First-principles data

Compound & Space group & Method & Result \\
\hline
BaPm$_{2}$PdO$_{5}$ & P4/mbm & DFT (r2SCAN) & V/N 14.8 Å3/atom \\
Ba2Pd4GeSb3 & P-4m2 & DFT (r2SCAN) & theoretical band-gap energy 0.00 eV \\
BaMg6Si2 & P4/mmm & DFT (r2SCAN) & B$_{0}$ 46 GPa \\
Bi2MoO6 & Pca21 & DFT (r2SCAN) & occupation n_6s per Bi atom 1.8; band center ε_6s − E$_{VBM}$ of occupied Bi states -7.96 eV; occupation n_6p per Bi atom 1.3; band center ε_6p − E$_{VBM}$ of occupied Bi states -3.37 eV; occupation n_4d per Mo atom 3.4; band center ε_4d − E$_{VBM}$ of occupied Mo states -4.52 eV \\
BaBiO3 & C2/m & DFT (r2SCAN) & reflectivity at 450 nm 12 %; reflectivity at 550 nm 14 %; reflectivity at 633 nm 25 %; reflectivity at 650 nm 24 % \\
BaBSe3 & P21/c & r2SCAN+rVV10 & B$_{0}$ 29 GPa \\
Ba3Au4P2 & C2/m & hybrid DFT (HSE06) & theoretical band gap with SOC 0.00 eV \\
Ac$_{2}$MnN$_{4}$ & P2$_{1}$/m & DFT (r2SCAN) & V/N 16.7 Å3/atom \\